Relaxed structures from a DFT study of interstitial Be at the In core of the 30° Shockley partial in InP (F-43m)

They can include metastable forms and reference structures, such as a clean host or a free molecule. Learned potentials proposed many of the starting structures, and made any amorphous part.

The defect in the dipole's cell (BeIn288P288, charge +1, net moment 1 μB), relaxed in r2SCAN:
577
Lattice="22.3452 -20.4671 0.9988 21.172 20.4671 -0.9253 0 0 16.707" pbc="T T T"
P 13.005 9.793 -0.396
In 27.536 7.236 -0.288
P 27.511 9.786 -0.271
In 15.436 10.625 -0.273
In 29.905 10.652 -0.342
P 17.898 6.386 -0.23
P 25.139 6.375 -0.213
In 20.314 7.225 -0.2
P 20.289 9.779 -0.21
In 22.7 10.627 -0.21
P 15.471 13.188 -0.245
P 22.703 13.182 -0.164
In 17.896 14.036 -0.17
In 25.107 14.034 -0.203
P 17.972 16.594 -0.075
P 25.134 16.589 -0.113
In 20.396 17.467 -0.054
In 15.856 0.443 0.036
In 22.932 0.413 0.018
P 13.52 -0.478 0.142
In 27.99 -2.988 0.234
In 13.549 -3.032 0.296
P 30.529 -7.229 0.397
P 32.974 -3.744 0.384
In 11.177 -6.561 0.487
In 32.949 -6.33 0.496
P 11.227 -4.048 0.498
P 8.738 -7.277 0.621
In 6.347 -2.999 0.741
In 35.418 -2.952 0.849
P 6.394 -0.438 0.876
In 4.061 0.473 0.997
P 42.969 -0.441 1.101
In 40.58 0.425 1.164
P 4.406 3.007 1.25
P 35.645 -0.411 1.27
In 6.859 3.836 1.309
P 6.921 6.393 1.424
In 35.939 3.899 1.514
P 9.975 -0.634 1.638
P 35.971 6.443 1.556
In 9.36 7.209 1.621
P 11.893 2.925 1.718
P 33.52 3.158 1.691
In 31.137 7.301 1.69
P 31.13 9.841 1.73
In 11.794 10.679 1.674
In 14.303 3.827 1.843
In 28.776 3.866 1.798
P 14.245 6.384 1.764
P 28.751 6.414 1.797
In 16.67 7.226 1.849
P 16.657 9.784 1.825
In 26.309 10.63 1.829
P 26.405 2.971 1.928
P 21.525 6.375 1.896
In 23.932 7.226 1.878
P 23.905 9.779 1.876
In 19.077 10.629 1.877
P 19.096 13.187 1.921
P 26.307 13.184 1.873
In 21.51 14.042 1.934
P 31.26 -0.451 1.967
P 19.186 2.975 1.95
In 21.595 3.822 1.959
P 21.57 16.6 2.031
In 23.981 17.468 2.001
P 24.169 -0.443 2.105
In 12.244 0.414 2.145
In 19.341 0.426 2.131
In 26.561 0.419 2.053
P 16.944 -0.428 2.185
In 33.505 0.673 2.151
P 19.518 -17.484 2.312
In 21.932 -16.618 2.259
P 22.002 -14.061 2.341
In 24.42 -13.21 2.345
In 21.995 -6.394 2.341
P 21.927 -3.838 2.264
In 17.101 -2.98 2.301
In 24.338 -2.995 2.27
In 17.206 -13.186 2.397
P 24.444 -10.65 2.375
P 17.202 -10.636 2.427
In 19.612 -9.792 2.377
In 26.866 -9.807 2.42
P 19.583 -7.237 2.36
P 26.857 -7.246 2.389
In 14.753 -6.402 2.45
P 14.708 -3.847 2.41
P 29.232 -3.836 2.359
In 31.649 -2.959 2.404
In 29.278 -6.399 2.463
In 9.963 -3.097 2.481
P 31.727 -10.679 2.567
In 12.376 -9.813 2.567
P 12.357 -7.266 2.612
P 34.161 -7.204 2.618
In 7.531 -6.426 2.715
In 36.604 -6.409 2.831
P 7.56 -3.878 2.778
In 7.825 0.434 2.807
P 36.667 -3.847 2.919
In 39.118 -3.019 3.02
P 2.976 -0.439 3.104
P 39.389 -0.467 3.235
In 0.59 0.436 3.164
In 37.009 0.358 3.339
P 8.135 2.933 3.38
P 37.061 2.942 3.584
In 10.593 3.727 3.747
P 10.585 6.312 3.729
In 34.776 7.273 3.657
In 32.321 4.005 3.775
P 32.343 6.521 3.786
In 13.001 7.214 3.835
P 13.007 9.789 3.776
In 29.919 10.677 3.823
P 29.983 3.014 3.874
P 17.889 6.374 3.949
In 27.544 7.247 3.894
P 27.525 9.798 3.911
In 15.434 10.633 3.903
P 15.46 13.198 3.934
In 30.083 0.459 4.04
P 15.526 2.972 3.969
In 17.952 3.817 4.023
In 25.213 3.831 4.018
P 25.148 6.383 3.967
In 20.306 7.222 3.979
P 20.288 9.779 3.967
In 22.7 10.633 3.969
P 22.718 13.192 4.011
In 17.886 14.036 4.012
In 25.125 14.052 3.976
P 22.818 2.97 4.057
P 17.951 16.595 4.117
P 25.193 16.613 4.061
In 20.372 17.462 4.128
P 20.575 -0.441 4.205
P 27.733 -0.448 4.181
In 15.658 0.427 4.235
In 22.962 0.418 4.18
P 23.129 -17.474 4.341
In 25.551 -16.609 4.345
In 20.717 -2.992 4.346
In 18.3 -16.631 4.409
P 25.628 -14.052 4.437
In 20.792 -13.211 4.434
P 23.208 -7.243 4.438
P 18.317 -3.843 4.382
P 25.566 -3.843 4.379
In 27.983 -2.995 4.419
P 13.221 -0.433 4.37
P 18.377 -14.071 4.476
In 28.054 -13.206 4.504
P 20.809 -10.651 4.464
P 28.093 -10.641 4.52
In 16.004 -9.798 4.527
In 23.226 -9.802 4.46
P 15.975 -7.249 4.521
In 18.378 -6.396 4.451
In 25.628 -6.403 4.466
In 13.476 -2.982 4.476
P 13.602 -10.656 4.623
In 30.52 -9.792 4.635
P 30.535 -7.211 4.574
P 32.986 -3.684 4.573
In 11.114 -6.35 4.671
In 32.95 -6.295 4.677
P 11.059 -3.762 4.691
P 8.731 -7.244 4.795
In 6.434 -2.994 4.909
In 33.706 0.564 4.938
In 35.479 -3 5.027
P 6.739 -0.436 5
In 4.295 0.43 5.138
P 42.885 -0.445 5.294
In 40.499 0.425 5.376
P 4.444 2.984 5.415
P 35.908 -0.503 5.493
In 6.883 3.819 5.464
P 6.932 6.382 5.586
In 35.928 3.841 5.71
P 35.937 6.397 5.742
In 9.364 7.207 5.787
In 11.795 10.673 5.842
P 11.841 2.889 5.926
P 33.399 3.041 5.909
P 14.23 6.361 5.945
In 31.117 7.334 5.863
P 31.125 9.865 5.905
In 14.273 3.796 6.033
In 28.802 3.852 5.964
P 28.754 6.399 5.984
In 16.657 7.215 6.024
P 16.651 9.776 5.997
In 26.307 10.624 6.009
P 19.191 2.975 6.123
P 26.424 2.977 6.12
In 21.599 3.823 6.135
P 21.526 6.375 6.072
In 23.932 7.225 6.056
P 23.903 9.777 6.054
In 19.072 10.624 6.053
P 19.099 13.182 6.092
P 26.3 13.176 6.057
In 21.512 14.043 6.105
P 31.452 -0.212 6.174
In 26.511 0.426 6.232
P 21.579 16.601 6.195
In 23.988 17.478 6.159
P 24.136 -0.45 6.293
P 16.966 -0.436 6.281
In 19.358 0.426 6.266
In 21.921 -16.615 6.432
P 21.921 -3.845 6.45
In 24.331 -3.002 6.45
P 19.504 -17.483 6.479
P 21.997 -14.058 6.515
In 24.414 -13.197 6.521
P 24.448 -10.638 6.549
P 19.576 -7.247 6.544
In 21.988 -6.402 6.522
P 14.709 -3.854 6.535
P 29.283 -3.774 6.536
In 17.101 -2.986 6.455
In 17.185 -13.214 6.576
P 17.19 -10.657 6.613
In 19.602 -9.805 6.558
In 26.872 -9.791 6.599
P 26.876 -7.224 6.565
In 14.76 -6.406 6.605
In 29.303 -6.36 6.642
In 31.725 -2.9 6.649
In 12.102 0.405 6.565
P 31.729 -10.683 6.738
In 12.378 -9.812 6.698
P 12.36 -7.268 6.698
Be 31.72 1.858 6.67
P 34.162 -7.214 6.784
In 7.525 -6.443 6.905
In 9.927 -3.096 6.919
In 36.601 -6.414 7.025
P 7.528 -3.899 7
P 36.655 -3.854 7.142
In 39.096 -3.004 7.212
P 3.007 -0.427 7.191
In 7.682 0.451 7.232
In 0.613 0.436 7.28
P 39.321 -0.449 7.469
In 36.94 0.442 7.637
P 8.09 2.969 7.581
P 9.932 -0.625 7.745
P 37.084 2.995 7.786
In 34.801 7.325 7.847
In 10.561 3.746 7.942
P 10.574 6.325 7.908
P 30.159 2.892 7.958
P 32.349 6.61 7.965
In 12.996 7.216 8.01
P 13.005 9.79 7.95
In 29.902 10.656 8.011
P 15.556 2.976 8.142
In 32.449 4.132 8.102
P 17.895 6.387 8.123
P 25.142 6.375 8.146
In 27.541 7.225 8.083
P 20.286 9.781 8.144
P 27.514 9.775 8.09
In 15.436 10.624 8.08
In 22.696 10.63 8.146
P 15.472 13.187 8.111
P 22.814 2.967 8.236
In 17.967 3.836 8.194
In 25.212 3.824 8.205
In 20.311 7.227 8.156
P 22.701 13.184 8.19
In 17.896 14.037 8.184
In 25.106 14.037 8.154
P 25.133 16.591 8.241
P 27.662 -0.489 8.341
In 30.035 0.281 8.345
P 17.973 16.595 8.282
In 20.396 17.467 8.3
P 20.532 -0.433 8.39
In 15.857 0.444 8.388
In 22.932 0.415 8.371
P 23.134 -17.475 8.503
In 25.558 -16.613 8.5
In 20.7 -2.985 8.524
P 13.521 -0.478 8.495
In 18.328 -16.618 8.583
P 25.629 -14.056 8.6
In 20.796 -13.208 8.61
P 20.813 -10.651 8.641
In 23.228 -9.806 8.637
P 23.207 -7.249 8.614
In 18.367 -6.385 8.629
In 25.625 -6.416 8.641
P 25.557 -3.859 8.555
P 18.294 -3.83 8.56
In 13.549 -3.031 8.649
In 27.975 -3.036 8.601
P 18.383 -14.062 8.655
In 28.059 -13.222 8.669
P 28.09 -10.655 8.692
In 15.999 -9.779 8.705
P 15.959 -7.228 8.701
P 30.531 -7.226 8.749
P 13.584 -10.6 8.8
In 30.516 -9.805 8.807
In 11.177 -6.56 8.839
P 33.004 -3.754 8.771
In 32.957 -6.345 8.856
P 11.227 -4.047 8.85
P 8.737 -7.274 8.974
In 6.347 -3.001 9.094
In 35.443 -2.944 9.229
P 6.394 -0.439 9.228
In 4.061 0.471 9.349
P 42.969 -0.442 9.457
In 40.579 0.421 9.528
P 35.628 -0.406 9.648
P 4.404 3.005 9.6
In 6.857 3.834 9.661
P 6.919 6.391 9.775
In 35.958 3.903 9.908
P 35.973 6.449 9.92
P 9.975 -0.635 9.989
In 9.358 7.205 9.973
In 11.798 10.661 10.026
P 11.89 2.924 10.072
P 33.551 3.133 10.091
P 28.782 6.347 10.138
P 14.242 6.384 10.117
In 31.128 7.337 10.097
P 31.126 9.867 10.092
In 14.3 3.827 10.196
In 28.882 3.782 10.201
P 21.524 6.376 10.249
In 16.667 7.226 10.203
In 23.931 7.227 10.235
P 16.655 9.783 10.178
P 23.904 9.78 10.23
In 19.074 10.63 10.231
In 26.31 10.629 10.187
P 26.307 13.182 10.227
P 19.185 2.975 10.303
P 26.467 2.959 10.27
In 21.594 3.822 10.314
P 19.095 13.188 10.275
In 21.509 14.043 10.288
P 31.293 -0.497 10.374
P 21.571 16.601 10.385
In 23.981 17.47 10.355
P 24.15 -0.45 10.466
P 16.945 -0.426 10.538
In 12.244 0.414 10.498
In 19.343 0.427 10.485
In 26.535 0.407 10.454
In 21.934 -16.62 10.605
P 21.922 -3.841 10.618
In 24.332 -3.003 10.629
P 19.522 -17.485 10.653
P 22.001 -14.063 10.689
In 24.419 -13.213 10.696
P 24.441 -10.655 10.727
In 19.614 -9.792 10.732
P 26.853 -7.255 10.742
P 19.582 -7.238 10.713
In 21.993 -6.396 10.696
P 29.228 -3.854 10.722
In 17.102 -2.978 10.654
In 33.524 0.651 10.692
In 17.211 -13.184 10.758
P 17.203 -10.634 10.782
In 26.864 -9.816 10.774
In 14.755 -6.398 10.803
In 29.276 -6.416 10.822
P 14.709 -3.844 10.763
In 9.963 -3.098 10.834
In 31.657 -3.008 10.791
P 31.727 -10.685 10.917
In 12.379 -9.804 10.926
P 12.358 -7.259 10.965
P 34.172 -7.229 10.969
In 7.531 -6.428 11.071
P 7.56 -3.879 11.132
In 36.607 -6.412 11.19
In 7.825 0.433 11.159
P 36.678 -3.851 11.291
In 39.124 -3.016 11.381
P 2.979 -0.438 11.457
In 0.592 0.436 11.518
P 39.38 -0.464 11.596
In 36.996 0.369 11.713
P 8.132 2.932 11.732
P 37.114 2.954 11.947
In 34.78 7.285 12.027
In 10.591 3.726 12.101
P 10.583 6.31 12.083
P 13.008 9.782 12.134
In 32.392 4.001 12.199
P 32.349 6.523 12.155
In 13.001 7.209 12.191
In 27.561 7.217 12.239
In 29.916 10.679 12.194
P 30.064 2.943 12.29
P 15.524 2.972 12.322
P 17.887 6.373 12.302
P 25.156 6.374 12.312
In 20.304 7.222 12.332
P 20.287 9.779 12.319
P 27.53 9.776 12.255
In 15.433 10.629 12.259
In 22.698 10.634 12.322
P 15.463 13.193 12.289
In 25.125 14.054 12.329
P 22.83 2.969 12.4
In 17.95 3.817 12.375
In 25.233 3.821 12.36
P 22.717 13.192 12.365
In 17.887 14.035 12.367
P 25.193 16.614 12.415
In 22.96 0.418 12.547
In 30.12 0.364 12.484
P 17.956 16.593 12.474
In 20.375 17.461 12.484
P 27.731 -0.463 12.55
P 20.573 -0.439 12.562
In 15.658 0.428 12.589
P 23.128 -17.474 12.691
In 25.551 -16.612 12.696
P 25.557 -3.853 12.735
P 18.316 -3.84 12.735
In 20.716 -2.991 12.702
P 13.22 -0.432 12.723
In 18.333 -16.625 12.759
P 18.392 -14.064 12.831
P 25.626 -14.055 12.789
In 20.802 -13.207 12.786
P 20.812 -10.649 12.819
In 23.228 -9.803 12.813
P 23.205 -7.245 12.791
In 18.379 -6.392 12.805
In 25.624 -6.411 12.82
In 13.476 -2.981 12.83
In 27.973 -3.01 12.782
In 28.052 -13.212 12.856
P 28.09 -10.649 12.874
In 16.007 -9.791 12.883
P 15.976 -7.243 12.874
P 30.533 -7.23 12.929
P 32.999 -3.749 12.924
P 13.604 -10.645 12.979
In 30.519 -9.806 12.987
In 11.114 -6.35 13.027
In 32.957 -6.336 13.028
P 11.058 -3.762 13.045
P 8.73 -7.242 13.153
In 6.435 -2.994 13.263
In 35.468 -2.98 13.382
P 6.74 -0.436 13.353
In 4.297 0.43 13.492
In 33.595 0.656 13.497
P 42.89 -0.446 13.648
In 40.505 0.427 13.727
P 35.836 -0.474 13.836
P 4.442 2.985 13.769
In 6.882 3.818 13.818
P 6.931 6.38 13.94
In 35.965 3.905 14.043
P 35.982 6.449 14.097
In 9.364 7.204 14.142
P 33.579 3.102 14.239
In 11.796 10.666 14.2
P 11.841 2.888 14.28
In 28.806 3.834 14.34
P 14.23 6.36 14.302
P 28.758 6.389 14.33
In 31.133 7.313 14.254
P 31.127 9.851 14.266
In 26.309 10.62 14.35
In 14.272 3.795 14.389
P 21.528 6.374 14.421
In 16.657 7.213 14.379
In 23.936 7.221 14.402
P 16.652 9.774 14.353
P 23.904 9.774 14.402
In 19.073 10.622 14.408
P 19.1 13.181 14.447
P 26.3 13.173 14.405
P 31.478 -0.391 14.545
P 19.192 2.975 14.472
P 26.418 2.967 14.461
In 21.601 3.821 14.478
In 21.513 14.042 14.459
In 23.989 17.479 14.513
P 16.964 -0.436 14.636
In 19.355 0.426 14.622
In 26.529 0.414 14.619
P 21.581 16.6 14.55
P 24.144 -0.449 14.652
P 19.519 -17.482 14.837
In 21.929 -16.615 14.788
P 21.922 -3.841 14.804
In 17.1 -2.987 14.81
In 24.332 -3 14.808
P 22.001 -14.057 14.869
In 17.215 -13.182 14.931
In 24.416 -13.2 14.875
P 24.445 -10.642 14.904
In 19.615 -9.79 14.913
P 19.581 -7.236 14.898
P 26.865 -7.239 14.918
In 21.993 -6.396 14.877
P 14.708 -3.854 14.89
P 29.258 -3.821 14.888
In 31.68 -2.922 14.939
In 12.1 0.405 14.919
P 17.205 -10.632 14.967
In 26.868 -9.801 14.953
In 14.759 -6.406 14.961
In 29.289 -6.388 14.995
P 31.728 -10.687 15.094
In 12.375 -9.814 15.059
P 12.359 -7.269 15.054
P 34.164 -7.224 15.145
In 7.524 -6.441 15.263
In 9.927 -3.096 15.274
In 36.6 -6.413 15.375
P 7.528 -3.898 15.355
P 36.655 -3.853 15.485
P 3.01 -0.426 15.545
In 39.096 -3.002 15.564
In 0.617 0.437 15.633
In 7.683 0.451 15.587
P 39.319 -0.447 15.814
In 36.938 0.452 15.944
P 8.09 2.97 15.936
P 9.931 -0.625 16.101
P 37.107 3.005 16.122
In 34.765 7.294 16.192
In 10.561 3.747 16.296
In 32.35 3.926 16.301
P 10.574 6.326 16.264
P 32.354 6.471 16.31
P 29.994 3.004 16.439
In 12.996 7.218 16.367
In 30.156 0.458 16.549
P 15.559 2.976 16.496
In 17.971 3.835 16.546
In 25.198 3.822 16.541
P 22.802 2.965 16.582
P 20.531 -0.434 16.745
P 27.777 -0.44 16.69
P 23.134 -17.474 16.864
In 18.34 -16.615 16.942
In 25.559 -16.613 16.858
P 18.293 -3.832 16.914
P 25.574 -3.841 16.908
In 20.698 -2.986 16.878
P 18.395 -14.057 17.009
P 25.629 -14.056 16.957
In 20.805 -13.203 16.966
In 28.059 -13.222 17.024
P 28.09 -10.656 17.048
P 20.819 -10.646 16.996
In 23.234 -9.798 16.992
P 23.215 -7.241 16.968
In 18.364 -6.388 16.984
In 25.633 -6.399 16.994
In 15.988 -9.788 17.059
P 15.955 -7.235 17.055
P 13.576 -10.622 17.154
In 30.517 -9.806 17.162
